DFT results

compound & space group & system & method & result \\
\hline
Nd2MgTiO6 & P21/c & (111) surface & r²SCAN & surface energy 1.3 J m-2 \\
rhombohedral BiScO₂ & R3̄m, rhombohedral & - & r²SCAN+rVV10 & density ρ 7.51 g/cm^3; energy of cohesion 5.71 eV per atom; total density of states (TDOS) at EF 0.114 per eV per atom \\
tetragonal Cr₂Mn₃H₅ (107) surface & I4/mmm, tetragonal & - & r²SCAN & surface energy 1.4 J m-2 \\
Mn4Al2B4PoO12 & I-42m & - & r²SCAN+U & net magnetization μ_0M due to spin canting 36.6 mT \\